According to optB88-vdW//rev-vdW-DF2, RhI3 adsorbed on Si-terminated MnP-type RhSi(011) (axes b < a < c) (remark: the same calculation in rev-vdW-DF2 missed its lab check) has an adsorbate binding energy (negative = attractive) of -5.05 eV and an E_form (ref. Rh(s), HI(g), H₂(g)) of -4.16 eV.
At the RPBE-D3//r2SCAN+rVV10 level, SiH₂Cl₂/InP(110), clean surface (molecular adsorption, coverage 0.68 nm⁻²) (remark: the same calculation in r2SCAN+rVV10 missed its lab check; at best metastable, as a reacted form is lower in r2SCAN+rVV10) shows an electronic adsorption energy ΔE_ads, exothermic negative of -0.54 eV.